Calculations on the gas-phase ligand exchange Ru(Me-amd)2(CO)2 + SiH2Cl2 → Ru(Me-amd)Cl(CO)2 + SiH2ClN(C(CH3)(NCH3))(CH3) (Me-amd: N,N'-dimethylacetamidinate) with ωB97M-V//ωB97X-D3(BJ) (ωB97X-V for some structures) (remark: not checked against measurements) yield a Gibbs free energy of reaction at 300 °C and 1 bar of 26.8 kJ/mol and a Gibbs free energy of reaction at 400 °C and 1 bar of 23.1 kJ/mol.